formula & space group & method & phosphorus 3p occupation number per atom & mean energy of the filled phosphorus 3p states measured from the valence band edge [eV] & oxygen 2p occupation number per atom & mean energy of the filled oxygen 2p states measured from the valence band edge [eV] \\
\hline
NaGaNb(PO4)3 & R3c & DFT-r2SCAN & 1.0 & -5.29 & 5.0 & -3.05 \\